BeCu2SnTe4 [I-4]; MACE-MPA-0 (machine-learned potential) (remark: without LO-TO splitting); ω_max(Γ) 437 1/cm